Computed values

At the DD-RSH-CAM with spin-orbit coupling level, normal spinel MgIn₂O₄ shows a theoretical band-gap energy of 5.0 eV.
At the Meep, on r2SCAN level, Ho₃Ag₄Sn₄ (space group Immm) shows a polarization extinction ratio (PER) of the wire grid at 193 nm of 12.4 dB and a transmittance of the wire-grid polariser at a wavelength of 193 nm of 26 %.
At the r2SCAN+U level, CrUO4 (space group Pbcn) shows a theoretical min. direct gap of 2.02 eV.
According to DFT (r2SCAN), Y₂AgS (space group Cmcm) has a heat of formation of -1.3 eV atom⁻¹.
According to DFT (r2SCAN), Sr₆MgZr(BO₃)₆ (space group R3̄) has a cell volume per atom of 12 Å³ per atom.
At the hybrid DFT (HSE06) level, CuInGeS₄ (space group I4̄) shows a theoretical min. direct gap of 2.41 eV.
At the Boltzmann equation in r2SCAN+rVV10 level, Ag₂HgGeTe₄ (space group I4̄) shows an off-diagonal share of the phonon thermal conductivity at 300 K (r2SCAN including dispersion interactions) of 24.34 %, a max-to-min anisotropy ratio of the phonon thermal conductivity at 300 K from r²SCAN BTE calculations of 1.43, a lowest directional κL at 300 K (r2SCAN, phonon BTE) of 0.32 W m-1 K-1, a mean phonon Γ/ω (r2SCAN+vdW, 300 K) of 7.3 % and a lattice thermal conductivity (κxx + κyy + κzz)/3 at 300 K (r2SCAN, BTE) of 0.41 W m-1 K-1.
According to rev-vdW-DF2, MgIn8 (space group I4/mmm) has a cell volume per atom of 26 Å³ per atom.
According to DFT (r2SCAN), Pu2C3-type Y₂C₃ has an rms Fermi velocity of 1.93 10⁵ m/s, a plasma frequency ωp along a of 1.35 eV, an intraband plasma frequency for b-axis polarisation of 1.35 eV and an ωp (E ∥ c) of 1.35 eV.
At the DFT (r2SCAN) level, PbTi₂O₆ (space group C2/m) shows a magnetic moment of 0.0 μB/atom.
At the TASK level, CdInAlSe4 (space group I-4) shows a theoretical band-gap energy of 2.8 eV.
According to r2SCAN+rVV10, Ga₄GeSb₂Te (space group I4̄2m) has a Debye sound velocity of 2.75 km/s, a max. P-wave velocity VP over all directions of 4.50 km/s, a lowest elastic wave velocity along any direction of 2.08 km/s, a Zac (polycrystalline) of 23.3 MRayl and a minimum lattice thermal conductivity at 300 K (Cahill model) of 0.54 W m-1 K-1.